- La2O2(O2) in C2/m, V_La (q = 0) center: r2SCAN change of the net moment by a vacancy 3 μB
- Hf4AuC2N in R-3m, V_N (q = 0) center: r2SCAN change of the net moment by a vacancy 0.00 μB
- eta-Ti3NiAl2N, V_N (q = 0) center: r2SCAN change of the net moment by a vacancy 0.00 μB
- EuNiN in P4_2/mmc, V_N (q = 0) center: r2SCAN change of the net moment by a vacancy 0.83 μB
- La2Pd3Ga2 in Cmcm, V_Pd (q = 0) center: r2SCAN change of the net moment by a vacancy 0.00 μB
- Pd3CuGa4 in R3, V_Pd (q = 0) center: r2SCAN change of the net moment by a vacancy 0.00 μB
- hexagonal antiperovskite Ba3SbN in P6_3/mmc, V_N (q = 0) center: r2SCAN change of the net moment by a vacancy 0.00 μB
- sphalerite ZnTe, V_Zn (q = 0) center: r2SCAN change of the net moment by a vacancy 0.00 μB
- Cr2GaC in P6_3/mmc, V_Ga (q = 0) center: r2SCAN change of the net moment by a vacancy 2.69 μB
- MnPt2 in I41/amd, neutral Mn vacancy: r2SCAN change of the net moment by a vacancy 4.79 μB
- Pt2Se3 in R-3m, V_Se (q = 0) center: r2SCAN change of the net moment by a vacancy 0.00 μB
- Mo3N2 in C2/m, neutral N vacancy: r2SCAN change of the net moment by a vacancy 0.00 μB
- CuIrO4 in Cmmm, neutral O vacancy: r2SCAN change of the net moment by a vacancy 0.28 μB
- AgIn3As2Se2 in P-4m2, V_Ag (q = 0) center: r2SCAN+rVV10 change of the net moment by a vacancy 0.00 μB
- Cu6SnO8 in Fm-3m, neutral O vacancy: r2SCAN change of the net moment by a vacancy 0.00 μB
- Ge2Te3 in P-1, V_Ge (q = 0) center: r2SCAN+rVV10 change of the net moment by a vacancy 0.00 μB
- τ-MnAl in P4/mmm, neutral Mn vacancy: r2SCAN change of the net moment by a vacancy 3.35 μB
- double perovskite Ba2CoWO6, V_O (q = 0) center: r2SCAN change of the net moment by a vacancy 0.02 μB
- Al5As3Se3 in Pmm2, neutral Al vacancy: r2SCAN (remark: unsure) change of the net moment by a vacancy 0.00 μB
- TlTmS2 in R-3m, V_Tl (q = 0) center: r2SCAN+rVV10 (remark: 4f moments left out) change of the net moment by a vacancy 0.00 μB
- Zr3TaN4 in R-3m, V_N (q = 0) center: r2SCAN change of the net moment by a vacancy 0.00 μB
- Y4PtS2 in Cmcm, V_Y (q = 0) center: r2SCAN+rVV10 change of the net moment by a vacancy -0.10 μB
- KTaWO6 in Ima2, V_W (q = 0) center: r2SCAN+rVV10 change of the net moment by a vacancy 0.00 μB
- CuHg2AlSe4 in I-4, V_Hg (q = 0) center: r2SCAN+rVV10 change of the net moment by a vacancy 0.00 μB
- WTeSe in C2/m, neutral W vacancy: r2SCAN+rVV10 change of the net moment by a vacancy 0.00 μB
- ordered Ga0.75Al0.25Se in P6_3mc, V_Se (q = 0) center: r2SCAN+D4 change of the net moment by a vacancy 0.00 μB
- Ag2GeTeSe2 in Imm2, V_Ag (q = 0) center: r2SCAN+rVV10 change of the net moment by a vacancy 0.00 μB
- Na2SnO3 in C2/c, V_O (q = 0) center: HSE06 change of the net moment by a vacancy 0.00 μB
- Zn2FeAl3O8 in R-3m, V_Al (q = 0) center: r2SCAN change of the net moment by a vacancy 0.00 μB
- YTi4N6 in C2/m, V_N (q = 0) center: r2SCAN change of the net moment by a vacancy 0.00 μB
- CoIr2 in Immm, V_Ir (q = 0) center: r2SCAN change of the net moment by a vacancy 1.55 μB
- InTaS2 in P-6m2, V_In (q = 0) center: r2SCAN+rVV10 change of the net moment by a vacancy 0.00 μB